Calculated properties

| Compound | Symmetry | Theory | Result |
|---|---|---|---|
| AgGaSiSe$_{4}$ | I$\bar{4}$ | r2SCAN+rVV10 | field gradient Vzz (Si) -0.24 ×10²¹ V/m²; field gradient's asymmetry (Si) 0.00; field gradient Vzz (Se) -23.8 ×10²¹ V/m²; field gradient's asymmetry (Se) 0.89 |
| LaZnGa$_{2}$Al | I$\bar{4}$m2 | r2SCAN | field gradient Vzz (Al) -1.91 ×10²¹ V/m²; field gradient's asymmetry (Al) 0.00; quadrupole coupling size (Al) 6.77 MHz; highest NQR line (Al) 2.03 MHz |
| BaCu$_{3}$Si | P4/nmm | r2SCAN | field gradient Vzz (Ba) -1.60 ×10²¹ V/m²; field gradient's asymmetry (Ba) 0.00; quadrupole coupling size (Ba) 9.14 MHz; highest NQR line (Ba) 4.57 MHz; field gradient Vzz (Si) 1.67 ×10²¹ V/m²; field gradient's asymmetry (Si) 0.00 |
| NaYCu$_{2}$P$_{2}$ | P$\bar{3}$m1 | r2SCAN | field gradient Vzz (Na) -0.37 ×10²¹ V/m²; field gradient's asymmetry (Na) 0.00; quadrupole coupling size (Na) 0.939 MHz; highest NQR line (Na) 0.469 MHz; field gradient Vzz (Y) 0.24 ×10²¹ V/m²; field gradient's asymmetry (Y) 0.00 |
| Sc$_{3}$NiRu$_{2}$In$_{3}$ | P$\bar{6}$2m | r2SCAN | field gradient Vzz (In) 7.31 ×10²¹ V/m²; field gradient's asymmetry (In) 0.16; quadrupole coupling size (In) 136 MHz; highest NQR line (In) 22.7 MHz |
| C$_{5}$H$_{7}$BrO$_{2}$Pd | P$\bar{1}$ | r2SCAN+rVV10 | field gradient Vzz (Br) -23.6 ×10²¹ V/m²; field gradient's asymmetry (Br) 0.22; quadrupole coupling size (Br) 176 MHz; highest NQR line (Br) 88.8 MHz |
| BaPd$_{5}$As$_{3}$ | Cmcm | r2SCAN | field gradient Vzz (Ba) 6.68 ×10²¹ V/m²; field gradient's asymmetry (Ba) 0.04; quadrupole coupling size (Ba) 38.1 MHz; highest NQR line (Ba) 19.1 MHz |
| Mg2Ni5Si4 | Fmmm | r2SCAN | field gradient Vzz (Mg) 0.67 ×10²¹ V/m²; field gradient's asymmetry (Mg) 0.19; quadrupole coupling size (Mg) 3.20 MHz; highest NQR line (Mg) 0.953 MHz; field gradient Vzz (Si) -6.30 ×10²¹ V/m²; field gradient's asymmetry (Si) 0.35 |
| LiBe$_{2}$AlSe$_{4}$ | I$\bar{4}$2m | r2SCAN | field gradient Vzz (Se) -16.6 ×10²¹ V/m²; field gradient's asymmetry (Se) 0.30 |
| Ba2Zn2Sb2O | P63/mmc | r2SCAN+rVV10 | field gradient Vzz (Zn) -1.33 ×10²¹ V/m²; field gradient's asymmetry (Zn) 0.00; quadrupole coupling size (Zn) 3.94 MHz; highest NQR line (Zn) 1.18 MHz; field gradient Vzz (Sb) -19.2 ×10²¹ V/m²; field gradient's asymmetry (Sb) 0.00 |
| Rb$_{2}$ScPu$_{3}$O$_{12}$ | C2/m | r2SCAN+U | field gradient Vzz (Rb) 0.64 ×10²¹ V/m²; field gradient's asymmetry (Rb) 0.99; quadrupole coupling size (Rb) 2.08 MHz; highest NQR line (Rb) 1.20 MHz; field gradient Vzz (Sc) 2.34 ×10²¹ V/m²; field gradient's asymmetry (Sc) 0.53 |
| La$_{4}$Bi$_{2}$PSe | P2/m | r2SCAN+rVV10 | field gradient Vzz (P) -0.57 ×10²¹ V/m²; field gradient's asymmetry (P) 0.51; field gradient Vzz (Se) -2.22 ×10²¹ V/m²; field gradient's asymmetry (Se) 0.42 |